Calculated properties

Calculations on gaseous CuClBr⁺ (singlet, rearranged, cation of: bromochlorocopper) with ωB97X-D3(BJ) yield a Cu–Cl interatomic distance of 2.236 angstrom, a Cu–Br interatomic distance of 3.235 angstrom and a Br–Cu–Cl angle of 42 °.
Calculations on the gas-phase ligand-exchange reaction CuCl + SiH2I2 → CuI + SiH2ClI with ωB97X-D3(BJ) yield a reacting Cu-Cl bond length in reactant 1 of 2.08 angstrom, a Mayer bond order of the reacting Cu-Cl bond in the first reactant of 0.94, a Cu partial charge in the first reactant (Hirshfeld scheme) of 0.42 e, a R_Si–I (reacting bond in reactant 2) of 2.41 angstrom, a Mayer bond index for the Si-I bond that reacts in the second reactant of 1.18 and a Hirshfeld charge on Si in the second reactant of 0.24 e.
Calculations on the pre-reaction complex of the gas-phase protolysis CuCl + N2H4 → Cu(NH2NH) + HCl (2S+1 = 1) with ωB97X-D3(BJ) yield a distance between the Cu and Cl atoms whose bond is broken in the reaction of 2.09 angstrom, a MBO of the Cu–Cl bond that breaks in the reaction of 0.97, a distance between the H and N atoms whose bond is broken in the reaction of 1.02 angstrom, a MBO of the H–N bond that breaks in the reaction of 0.96, a r_Cu–N (bond formed during the reaction) of 1.96 angstrom and a bond order (Mayer) of the Cu–N bond formed on going from reactants to products of 0.53.
Calculations on gaseous CuCl(C2Me2)⁻ (doublet, anion of: (2-butyne)chlorocopper) with ωB97X-D3(BJ) yield a Cu–Cl interatomic distance of 2.168 angstrom, a shortest centre–ligand Cu–C bond distance of 1.945 angstrom, a maximum Cu–C distance (central atom to ligand) of 2.782 angstrom and a C2Me2-Cu-Cl angle of 165 degrees.
With ωB97X-D3(BJ), we obtain for gaseous CuCl(vtms) (name: chloro(vinyltrimethylsilane)copper) a Cu–Cl interatomic distance of 2.099 angstrom, a shortest centre–ligand Cu–C bond distance of 2.051 angstrom, a maximum Cu–C distance (central atom to ligand) of 2.077 angstrom and a Cl-Cu-vtms angle of 175 degrees.
Calculations on an intermediate in the gas-phase ligand-exchange reaction CuCl + AlH(CH3)2 → CuH + Al(CH3)2Cl (singlet state, after bond formation but before bond cleavage) with ωB97X-D3(BJ) yield a distance between the Cu and Cl atoms whose bond is broken in the reaction of 2.24 angstrom, a MBO of the Cu–Cl bond that breaks in the reaction of 0.55, a distance between the Al and H atoms whose bond is broken in the reaction of 1.86 angstrom, a MBO of the Al–H bond that breaks in the reaction of 0.43, a r_Cu–H (bond formed during the reaction) of 1.60 angstrom and a bond order (Mayer) of the Cu–H bond formed on going from reactants to products of 0.56.